First-principles data

Formula  System  Functional  Remark  ¹¹⁵In isotropic hyperfine coupling constant [MHz]  ¹¹⁵In HFCC (smallest-magnitude principal component) [MHz]  Intermediate-magnitude principal value of the ¹¹⁵In hyperfine tensor [MHz]  A_max(¹¹⁵In) (hyperfine principal value of largest magnitude) [MHz]
InGaZnO₄ in the amorphous phase  In atom (neighbours O at 2.09, 2.10, 2.14, 2.15 and 2.20 Å; nearest metal In at 3.23 Å; 2.67 Å from the defect) at interstitial H (charge 0; as H on metal; nearest metals Zn at 1.9 Å, In at 2.7 Å, Ga at 2.9 Å, Ga at 3.2 Å and In at 3.2 Å)  r2SCAN  a learned potential made the glass; the structure isn't a minimum in HSE06; this method's Ga and In couplings were 30 to 70% too small in two measured radicals; the isotropic part lacks core polarization; this form is never the stable one in HSE06  -70.8  -66.8  -72.5  -73.1
amorphous In-Ga-Zn-O (In:Ga:Zn = 1:2:1)  In atom (neighbours O at 2.10, 2.17, 2.17, 2.25, 2.28 and 2.38 Å; nearest metal Ga at 3.05 Å; 4.31 Å from the defect) at an O vacancy (charge +1; the missing O was bonded to 1 In and 2 Ga; nearest metals Ga at 1.6 Å, Ga at 2.8 Å, In at 2.8 Å, In at 2.9 Å and Zn at 3.2 Å)  r2SCAN  not checked against measurements; a learned potential made the glass; this method's Ga and In couplings were 30 to 70% too small in two measured radicals; the isotropic part lacks core polarization; this form is never the stable one in HSE06  125  124  124  127
amorphous In-Ga-Zn-O (In:Ga:Zn = 4:1:1)  In atom (neighbours O at 2.06, 2.11, 2.13, 2.23 and 2.25 Å; nearest metal In at 3.11 Å; 4.75 Å from the defect) at an O vacancy (charge +1; the missing O was bonded to 2 In and 1 Ga; nearest metals In at 1.5 Å, Ga at 2.6 Å, In at 2.7 Å, Zn at 3.2 Å and In at 4.7 Å)  r2SCAN  not checked against measurements; a learned potential made the glass; this method's Ga and In couplings were 30 to 70% too small in two measured radicals; the isotropic part lacks core polarization; this form is never the stable one in HSE06  43.9  42.4  42.8  46.4
a-InGaO (In:Ga = 1:1)  In atom (neighbours O at 2.15, 2.16, 2.19, 2.22 and 2.25 Å; nearest metal Ga at 3.20 Å; 4.97 Å from the defect) at an O vacancy (charge +1; the missing O was bonded to 2 In and 1 Ga; nearest metals In at 1.9 Å, In at 2.0 Å, Ga at 2.3 Å, Ga at 3.6 Å and Ga at 3.6 Å)  LAK on r²SCAN geometries  not checked against measurements; a learned potential made the glass; the isotropic part lacks core polarization; this form is never the stable one in HSE06  76.7  75.4  75.6  79.2
a-InGaO (In:Ga = 1:2)  In atom (neighbours O at 2.02, 2.08, 2.15, 2.16 and 2.24 Å; nearest metal Ga at 3.35 Å; 3.83 Å from the defect) at an O vacancy (charge +1; the missing O was bonded to 1 In and 2 Ga; nearest metals Ga at 1.5 Å, Ga at 2.1 Å, In at 2.2 Å, Ga at 3.4 Å and Ga at 3.4 Å)  r2SCAN  not checked against measurements; a learned potential made the glass; this method's Ga and In couplings were 30 to 70% too small in two measured radicals; the isotropic part lacks core polarization; this form is never the stable one in HSE06  -13.0  -12.6  -13.0  -13.3
amorphous In-Ga-Zn-O (In:Ga:Zn = 5:1:6)  In atom (neighbours O at 2.07, 2.09, 2.11, 2.17 and 2.17 Å; nearest metal Zn at 3.08 Å; 2.55 Å from the defect) at interstitial H (charge 0; as H on metal; nearest metals Zn at 1.7 Å, Zn at 2.0 Å, Zn at 2.5 Å, In at 2.6 Å and Zn at 3.0 Å)  HSE06 on r²SCAN geometries  a learned potential made the glass; the structure isn't a minimum in HSE06; this method's Ga and In couplings were 30 to 70% too small in two measured radicals; the isotropic part lacks core polarization; this form is never the stable one in HSE06  -60.9  -59.6  -59.8  -63.4
amorphous In-Ga-Zn-O (In:Ga:Zn = 1:1:4)  In atom (neighbours O at 2.09, 2.13, 2.13, 2.14 and 2.18 Å; nearest metal Zn at 3.02 Å; 2.79 Å from the defect) at interstitial H (charge 0; as H on metal; nearest metals Zn at 1.7 Å, In at 2.0 Å, Zn at 2.7 Å, In at 2.8 Å and Zn at 3.2 Å)  r2SCAN  a learned potential made the glass; the structure isn't a minimum in HSE06; this method's Ga and In couplings were 30 to 70% too small in two measured radicals; the isotropic part lacks core polarization; this form is never the stable one in HSE06  -44.6  -43.4  -45.1  -45.4